First-principles data

- Ca2Mg3La [P4/mmm], Sr substituting for La, 1 in 4: PBEsol electronic density of states near the Fermi level (within about 0.4 eV) 0.941 states/eV per atom
- Ti3Ta2NbRu6 [I4mm], neutral Ru vacancy (site 1 of 3), 24-atom cell, from the pure elements: r2SCAN E<sub>form</sub> 1.81 eV